{"formula": "monoclinic RbAm(CO3)2", "sg": "C2/c", "xc": "r²SCAN", "net moment [μB per atom]": 0.60}
{"formula": "triclinic CH2N4", "sg": "P1", "xc": "r²SCAN+rVV10", "elastic constant (C11) [GPa]": 19.6, "elastic constant (C12) [GPa]": 11.9, "elastic constant (C13) [GPa]": 8.0, "elastic constant (C22) [GPa]": 27.1, "elastic constant (C23) [GPa]": 18.1, "elastic constant (C33) [GPa]": 87.7}
{"formula": "trigonal lead nickel molybdenum oxide (PbNiMo2O8)", "sg": "P-3m1", "xc": "r²SCAN+U", "electrons per atom (filled shells, Pb 6s)": 1.9, "band centre from the valence band top (filled shells, Pb 6s) [eV]": -5.41, "electrons per atom (filled shells, Pb 6p)": 0.7, "band centre from the valence band top (filled shells, Pb 6p) [eV]": -3.33, "electrons per atom (filled shells, Ni 3d)": 8.1, "band centre from the valence band top (filled shells, Ni 3d) [eV]": -2.09}
{"formula": "orthorhombic intermetallic Ti4NbZn3", "sg": "Pmmm", "xc": "r²SCAN", "resistivity times mean free path along worst axis [×10⁻¹⁶ Ω m²]": 27.1}
{"formula": "CrRu5", "sg": "Amm2", "xc": "r²SCAN", "nearest neighbours (Cr–Ru) [Å]": 2.62, "nearest neighbours (Ru–Ru) [Å]": 2.63}
{"formula": "monoclinic intermetallic ScNb3Mn8", "sg": "Cm", "xc": "r²SCAN", "log moment slope with log volume": 1.53, "hydrostatic bulk modulus [GPa]": 94.0}
{"formula": "tetragonal intermetallic ScCuAg", "sg": "P4/nmm", "xc": "r²SCAN", "permittivity at 633 nm (ε1)": 5.6, "permittivity at 633 nm (ε2)": 18}
{"formula": "Nb3B2", "sg": "P4/mbm", "xc": "r²SCAN", "nearest neighbours (B–B) [Å]": 1.85, "nearest neighbours (Nb–B) [Å]": 2.45}